* amorphous Ge49Te28Se23: r²SCAN with HSE06's shift (remark: a learned potential made the glass) refractive index at 1550 nm 4.347